Computed values

1. amorphous phase of InGaZnO4 (3 K/ps quench), Zn atom (with a share of the trapped electrons; neighbours O at 1.98, 2.01 and 2.08 Å; nearest metal Ga at 2.50 Å; 1.42 Å from the defect) at an O vacancy holding one H (charge -1; as H on metal; the missing O was bonded to 2 Ga and 1 Zn; nearest metals Zn at 1.4 Å, Ga at 1.4 Å, Ga at 2.0 Å, Zn at 3.4 Å and Zn at 3.7 Å): r2SCAN ΔSCF (remark: not checked against measurements; a learned potential made the glass; it may ionize in a larger cell; metals trap two of the electrons, and in HSE06 such forms are almost never as stable as charge +1; without the cell's charged background, about 0.2 eV higher per unit of positive charge) core-level Zn 2p binding-energy shift (relative to its element's mean in the defect-free film) -0.35 eV